* monoclinic WSeTe (C2/m), -2% biaxial strain in the (100) plane: SCAN density of states within about 0.2 eV of the Fermi level 0.244 states/eV per atom
* cubic La4O (Pm-3m), -0.8% biaxial strain in the (110) plane: HSE06 density of states within about 0.2 eV of the Fermi level 0.974 states/eV per atom, energy relative to the unstrained cell 1.005 meV/atom, mean in-plane stress, positive in tension -0.716 GPa
* trigonal Ge3C (P-3m1): TPSS density of states within about 0.2 eV of the Fermi level 0.127 states/eV per atom
* tetragonal WVSi2 (P4mm): r2SCAN density of states within about 0.2 eV of the Fermi level 0.458 states/eV per atom, mean Fermi velocity 3.832 10⁵ m/s, Drude plasma energy (mean over directions) 3.973 eV, Drude plasma energy (in the basal plane) 4.637 eV, Drude plasma energy (along c) 2.086 eV, resistivity times mean free path, ρλ (mean over directions) 15.56 10⁻¹⁶ Ω m²
* YNbN2 (P63/mmc): MS-B86bl density of states within about 0.2 eV of the Fermi level 0.011 states/eV per atom
* orthorhombic Y2ZrNiCu2Al3 (Amm2): HSE06 (remark: doubtful: it relaxed to a cell whose proportions differ from the given one's by over 8%) density of states within about 0.2 eV of the Fermi level 0.466 states/eV per atom
* AuZnIn (F-43m): r2SCAN density of states within about 0.2 eV of the Fermi level 0.330 states/eV per atom, mean Fermi velocity 12.98 10⁵ m/s, Drude plasma energy (mean over directions) 8.573 eV, resistivity times mean free path, ρλ (mean over directions) 9.134 10⁻¹⁶ Ω m²
* hexagonal W4ZnGeC2 (P-6m2): PBEsol density of states within about 0.2 eV of the Fermi level 0.442 states/eV per atom, shear modulus (Hill average) 109.2 GPa, Young's modulus (Hill average) 283.7 GPa, elastic constant C11 362.5 GPa, elastic constant C12 130.9 GPa, elastic constant C13 198.9 GPa
* trigonal YbMg2Sb2 (P-3m1): PBEsol density of states within about 0.2 eV of the Fermi level 2.663 states/eV per atom
* tetragonal CoCuAl (I4mm), -3.6% uniaxial strain along [110]: PBEsol density of states within about 0.2 eV of the Fermi level 0.573 states/eV per atom, mean Fermi velocity 3.414 10⁵ m/s, Drude plasma energy (mean over directions) 4.518 eV, resistivity times mean free path, ρλ (mean over directions) 11.05 10⁻¹⁶ Ω m², energy relative to the unstrained cell 9.359 meV/atom, uniaxial stress, positive in tension -6.876 GPa
* cubic VFeCoIn (F-43m): optB88-vdW+SOC (remark: not the ground state) density of states within about 0.2 eV of the Fermi level 0.824 states/eV per atom, largest spin moment on one atom 0.709 μB, largest orbital moment on one atom, in size 0.009 μB
* Hf2TiMnAl3 (P6mm): HSE06 (remark: doubtful) density of states within about 0.2 eV of the Fermi level 0.274 states/eV per atom, spin polarisation near the Fermi level 44.31 %, largest spin moment on one atom 3.861 μB
* tetragonal Ta4WCr (P4/mmm): optB86b-vdW+SOC density of states within about 0.2 eV of the Fermi level 1.064 states/eV per atom
* Cd3Sn2SeTe4 (I4mm), on the lattice of Pb3Sn2SeTe4: HSE06 (remark: doubtful: a control may not isolate what it is meant to, or may not be quite as described) density of states within about 0.2 eV of the Fermi level 0.106 states/eV per atom
* La2GaAl2Ge (P-6m2): r2SCAN density of states within about 0.2 eV of the Fermi level 0.402 states/eV per atom, Drude plasma energy (mean over directions) 3.692 eV, Drude plasma energy (in the basal plane) 3.908 eV, Drude plasma energy (along c) 3.216 eV, resistivity times mean free path, ρλ (mean over directions) 20.34 10⁻¹⁶ Ω m², resistivity times mean free path, ρλ (in the basal plane) 18.33 10⁻¹⁶ Ω m²
* hexagonal ZrS (P-62m): r2SCAN density of states within about 0.2 eV of the Fermi level 0.292 states/eV per atom
* rhombohedral LaPd2Al (R-3m): PBEsol density of states within about 0.2 eV of the Fermi level 0.544 states/eV per atom, mean Fermi velocity 5.263 10⁵ m/s, shear modulus (Hill average) 32.51 GPa, Young's modulus (Hill average) 87.35 GPa, elastic constant C11 157.4 GPa, elastic constant C12 73.82 GPa
* cubic RhAl3 (Pm-3m): SCAN density of states within about 0.2 eV of the Fermi level 0.278 states/eV per atom, mean Fermi velocity 7.105 10⁵ m/s
* La3AuZn2 (P4/mmm): r2SCAN density of states within about 0.2 eV of the Fermi level 0.910 states/eV per atom, Drude plasma energy (mean over directions) 4.056 eV, Drude plasma energy (in the basal plane) 4.310 eV, Drude plasma energy (along c) 3.494 eV, resistivity times mean free path, ρλ (mean over directions) 17.12 10⁻¹⁶ Ω m², resistivity times mean free path, ρλ (in the basal plane) 15.31 10⁻¹⁶ Ω m²
* orthorhombic Ca6PtAg (Amm2), +2.25% uniaxial strain along [010]: HSE12+SOC density of states within about 0.2 eV of the Fermi level 0.541 states/eV per atom, energy relative to the unstrained cell 0.973 meV/atom, uniaxial stress, positive in tension 0.482 GPa
* V4In3 (P6/mmm): PBEsol (remark: not the ground state; doubtful) density of states within about 0.2 eV of the Fermi level 1.112 states/eV per atom, shear modulus (Hill average) 47.41 GPa, Young's modulus (Hill average) 125.5 GPa, elastic constant C11 158.9 GPa, elastic constant C12 114.2 GPa, elastic constant C13 70.43 GPa
* rhombohedral Cu3S2 (R32), on the lattice of Pd3S2: r2SCAN density of states within about 0.2 eV of the Fermi level 1.048 states/eV per atom
* trigonal Hf2TiS2Se4 (P3m1), -4.5% biaxial strain in the (0001) plane: PBEsol density of states within about 0.2 eV of the Fermi level 0.200 states/eV per atom
* SnGe2Se6 (C2/m): rVV10 density of states within about 0.2 eV of the Fermi level 0.483 states/eV per atom, shear modulus (Hill average) 12.79 GPa, Young's modulus (Hill average) 34.25 GPa, Poisson's ratio (Hill average) 0.339